First-principles data

* YAlO3 [P3m1]: DFT-PBEsol harmonic average of the effective mass of holes over crystal directions 1.285 m_e, G_Hill 37.03 GPa, Young's modulus (Voigt–Reuss–Hill average) 98.89 GPa, C11 265.4 GPa, C12 131.4 GPa
* pyrite-type RuS2 [Pa-3], -4.5% uniaxial strain along [111]: DFT-PBE harmonic average of the effective mass of holes over crystal directions 1.014 m_e, elastic strain energy 24.03 meV per atom, uniaxial tensile stress (negative in compression) -11.09 GPa
* InAlPAs [R3m]: DFT (LDA) harmonic average of the effective mass of holes over crystal directions 0.158 m_e
* Ba2HfZrN4 [P4mm]: DFT-PBE harmonic average of the effective mass of holes over crystal directions 0.454 m_e
* spinel CdY2Se4, +2.25% [110]/[001] shear strain: DFT-PBEsol harmonic average of the effective mass of holes over crystal directions 0.316 m_e, elastic strain energy 1.039 meV per atom, tangential stress 0.526 GPa
* Ge3Si3N8 [R3], +3% [0001]/[11-20] shear strain: DFT-PBEsol (remark: doubtful) harmonic average of the effective mass of holes over crystal directions 1.253 m_e
* ZrSi2O6 [C222]: AM05 (remark: doubtful) harmonic average of the effective mass of holes over crystal directions 2.012 m_e
* LaF3 [Pnma]: DFT-PBEsol (remark: doubtful: the result may have an error that comes from the set-up or the analysis) harmonic average of the effective mass of holes over crystal directions 7.321 m_e
* PbCaSn2O6 [P4/mmm]: DFT (LDA) (remark: doubtful) harmonic average of the effective mass of holes over crystal directions 1.836 m_e
* Na2LiAlH6 [Fm-3m], +1% uniaxial deformation along [110]: DFT-r2SCAN (remark: doubtful) harmonic average of the effective mass of holes over crystal directions 0.645 m_e
* ScBiAl2O6 [I-42m]: DFT (LDA) harmonic average of the effective mass of holes over crystal directions 0.914 m_e
* K3NaTe2O6 [P-3], (0001) plane strained biaxially by -2.4%: optB86b-vdW harmonic average of the effective mass of holes over crystal directions 2.084 m_e